Simulation summary

Compound & Space group & Method & D(E) averaged from about 0.2 eV below to about 0.2 eV above E_F [states/eV per atom] \\
\hline
orthorhombic ruthenium palladium platinum silicide (RuPd4PtSi3) & Amm2 & HISS & 0.231 \\